Calculated properties

Within transition-state theory on r²SCAN+rVV10, the etch step (*Si)GeCl3 + *Si-Cl → *Si-*Si + GeCl4(g), where the two that stay were already bonded before the step (GeCl4 leaving, with a neighbour's Cl; once the site has reacted with 2 HCl) on Cl/Si$_{0.5}$Ge$_{0.5}$(100)-(2×1) at a coverage of one Cl on each dimer atom (Ge site with initial Ge-Cl bond lengths of 2.15, 2.15 and 2.15 Å and Ge-Si of 2.43 Å, cleavage of the 2.43 Å bond, 1.22 nm² surface cell) (remark: this method missed its lab check on barriers; includes the strain of a crowded layer; one random arrangement of the alloy) is found to have a log10 of the rate constant of crossing the barrier in s⁻¹ (25 °C) of -17.3, a log10 of the rate constant of crossing the barrier in s⁻¹ (250 °C) of -3.9 and a log10 of the rate constant of crossing the barrier in s⁻¹ (600 °C) of 3.3.